Ru on Be's site in wurtzite BeO (P63mc) was studied in r2SCAN with HSE06 band edges (remark: a further charge may be stable; the carriers may be the host's own; a charge may not be stable), where its highest stable charge equals 3 e.

A substitutional rhenium atom in C (Fd-3m) was studied in HSE, where its highest stable charge equals 1 e and its lowest stable charge equals -1 e.

An oxygen interstitial defect in B3 AlP was studied in DD-RSH-CAM (remark: a further charge may be stable; a lower state may be missing; this method missed its lab check), where its highest stable charge equals 0.00 e and its lowest stable charge equals -2 e.

W on Dy's site in Dy2O3 (Ia-3) (on the 8a site with 6 O neighbours at a mean 2.28 Å) was studied in r2SCAN with HSE06 band edges, where its highest stable charge equals 3 e.

Within r2SCAN with HSE06 band edges, indium incorporated on the zirconium sublattice in ZrO₂ (Pca2₁) (remark: this method missed its lab check) is found to have a highest stable charge of 1 e and a lowest stable charge of -1 e.

Within HSE, a silver interstitial defect in B-Ta₂O₅ (remark: a lower state may be missing; a charge may not be stable; the carriers may be the host's own; this method missed its lab check) is found to have a highest stable charge of 5 e.

Within HSE, W on Zn's site in ZnTe (F-43m) is found to have a highest stable charge of 2 e and a lowest stable charge of -1 e.

Within DD-RSH-CAM, tin incorporated on the strontium sublattice in cubic TiSrO₃ (Pm-3m) (remark: a further charge may be stable) is found to have a highest stable charge of 2 e and a lowest stable charge of 0.00 e.

Within r2SCAN with HSE06 band edges, a titanium interstitial defect in rhombohedral AlLaO₃ (R-3c) (remark: a lower state may be missing; the guest may have taken a host atom's site; a further charge may be stable) is found to have a highest stable charge of 4 e.

Within HSE, erbium incorporated on the zirconium sublattice in ZrHfO₄ (P-1) (ordered phase of the alloy) (remark: not checked against measurements) is found to have a highest stable charge of 1 e and a lowest stable charge of -1 e.

Ga on Ge's site in alpha-quartz GeO2 (P3121) was studied in HSE (remark: not checked against measurements), where its highest stable charge equals 3 e and its lowest stable charge equals -1 e.

Nitrogen incorporated on the sulfur sublattice in 2H-MoS₂ (P6₃/mmc) was studied in r2SCAN+rVV10 with HSE06 band edges (remark: this method missed its lab check), where its highest stable charge equals 0.00 e and its lowest stable charge equals -1 e.

Within r2SCAN with HSE06 band edges, titanium incorporated on the gallium sublattice in α-Ga₂O₃ (R-3c) (remark: a further charge may be stable; this method missed its lab check) is found to have a highest stable charge of 1 e and a lowest stable charge of 0.00 e.

Silver incorporated on the silicon sublattice in GeSi₃ (P-4m2) (ordered alloy, Wyckoff position 2g with 2 Si and 2 Ge neighbors at an average distance of 2.38 Å) was studied in DD-RSH-CAM (remark: this method missed its lab check), where its highest stable charge equals 1 e and its lowest stable charge equals -1 e.

Antimony incorporated on the aluminum sublattice in Al₃YN₄ (Cm) (alloy with ordered site occupancy, 2a crystallographic site with 4 adjacent nitrogen atoms, 1.96 Å away on average) was studied in r2SCAN with HSE06 band edges (remark: a further charge may be stable), where its highest stable charge equals 2 e and its lowest stable charge equals -2 e.

Interstitial As in α-GeTe (R3m) was studied in r2SCAN+rVV10 with HSE06 band edges (remark: a lower state may be missing; this method missed its lab check), where its highest stable charge equals 1 e and its lowest stable charge equals -1 e.

Within r2SCAN with HSE06 band edges, Co on Al's site in zinc-blende AlAs (F-43m) (remark: this method missed its lab check) is found to have a highest stable charge of 0.00 e and a lowest stable charge of -1 e.

A nitrogen interstitial defect in zinc blende GaP was studied in DD-RSH-CAM (remark: a lower state may be missing; this method missed its lab check), where its highest stable charge equals 1 e and its lowest stable charge equals -1 e.

Phosphorus incorporated on the oxygen sublattice in Al₅Y₃O₁₂ garnet was studied in HSE (remark: a further charge may be stable; not checked against measurements), where its highest stable charge equals 5 e and its lowest stable charge equals -1 e.

Gallium incorporated on the lithium sublattice in ferroelectric TaLiO₃ (R3c) was studied in HSE (remark: a further charge may be stable), where its highest stable charge equals 2 e and its lowest stable charge equals 0.00 e.

Within HSE, yttrium incorporated on the tin sublattice in romarchite (SnO) (remark: a further charge may be stable; this method missed its lab check) is found to have a highest stable charge of 1 e and a lowest stable charge of 0.00 e.

Ir on Si's site in α-quartz SiO2 (P3221) was studied in DD-RSH-CAM (remark: a further charge may be stable; the carriers may be the host's own; a charge may not be stable), where its highest stable charge equals 2 e.

A hydrogen interstitial defect in wurtzite CdS (P6₃mc) was studied in DD-RSH-CAM (remark: this method missed its lab check), where its highest stable charge equals 1 e and its lowest stable charge equals -1 e.

Within DD-RSH-CAM, ruthenium incorporated on the hafnium sublattice in CdI2-type HfS₂ (remark: a charge may not be stable) is found to have a highest stable charge of 1 e.